Simulation summary

Task: estimate the DFT-r2SCAN result for InPt2Th2 in P4/mbm.
Answer: volumetric mass density 13.35 g/cc, E_compound − E_competing phases -29 meV atom⁻¹, cohesive energy of the solid 6.33 eV/atom and DOS at E_F 0.63 per eV per atom

Task: estimate the DFT-r2SCAN result for Fe2Sr7Se10 in C2/m.
Answer: mean atomic volume 29.2 Å^3/atom

Task: estimate the r²SCAN+rVV10 result for ordered Ba0.5Ca0.5ClF in P4mm.
Answer: mean atomic volume 19.9 Å^3/atom

Q: What does DFT-r2SCAN give for Na2RbBO3 in Pmmn?
A: The volumetric mass density is 3.32 g/cc, the E_compound − E_competing phases is -31 meV atom⁻¹ and the cohesive energy of the solid is 4.66 eV/atom.